Computed values

Formula & Space group & Case & Method & Remark & Formation energy per atom [eV atom⁻¹] \\
\hline
rhombohedral AlGa3AsP3 & R3m & - & PET-OMAD-S (machine-learned potential) & - & -0.41 \\
BaSrIrO4 & I4mm & - & SevenNet-0 (machine-learned potential) & - & -1.93 \\
tetragonal Pd3Ag2Cu7 & P-4m2 & - & AM05 & doubtful: it includes the strain energy of another functional's geometry & -0.05 \\
rhombohedral AgAl & R-3m & initial structure: CuPt type & PW91 & doubtful: it includes the strain energy of another functional's geometry & -0.05 \\
Li5Fe2Ir2O10 & C2 & - & PBE+U & - & -1.75 \\
monoclinic In2GaAl3As6 & Cm & - & PET-MAD-S 1.6 (machine-learned potential) & - & -0.48 \\
monoclinic ordered Zr0.5Ti0.5C & C2/m & - & PBEsol & - & -0.85 \\
trigonal Cd3Zn3STe5 & P3m1 & - & PBEsol+D3(BJ) & - & -0.24 \\
monoclinic AgInBr2I2 & P2/m & - & MACE-MPA-0+D3(BJ) (machine-learned potential) & - & -0.81 \\
Cs2InCuO2 & C2/m & - & PBE & - & -0.89 \\
cubic CsRbSnI6 & F-43m & - & r2SCAN & doubtful: it includes the strain energy of another functional's geometry & -1.21 \\
tetragonal Nb2TiN3 & I4/mmm & - & PBEsol & - & -1.46 \\